First-principles data

r2SCAN gives tellurium-site sulfur in K₃TeH (space group Pm3̄m) (1 of 8 replaced) an energy of substitution of 0.43 eV.